Crystal, Symmetry, System, Functional, Remark, Result
nickel molybdate(110) slab, Cmcm, thickness t = 4.7 Å, DFT (PBEsol), -, ionization energy 6.41 eV
O6Ti2V, Pnnm, -, HSE06 hybrid DFT, -, computed band gap 2.45 eV
AgAuZr2, P4mm, "neutral interstitial C, 32-atom supercell", HSE06 hybrid DFT, -, N(E) within ~0.4 eV of E_F 0.431 states/eV per atom
palladium trifluoride, R-3c, "neutral F vacancy defect, 32-atom supercell", DFT-LDA, -, N(E) within ~0.4 eV of E_F 0.570 states/eV per atom
Au3Sb2Sn(100) slab, I4/mmm, thickness t = 4.0 Å, r2SCAN+SOC, -, N(E) within ~0.2 eV of E_F 0.421 states/eV per atom
GaNSc2Zr, P4/mmm, "neutral Zr interstitial, 30-atom supercell", HSE12s+SOC, -, N(E) within ~0.4 eV of E_F 0.414 states/eV per atom
AsBa8Mg4O11, C2, -, r2SCAN meta-GGA, doubtful, maximum site-projected spin moment 0.213 μ_B
Ba3Ni2O6(101) slab, I4/mmm, thickness t = 3.8 Å, PBEsol+SOC, -, magnetization M 0.22 μB per atom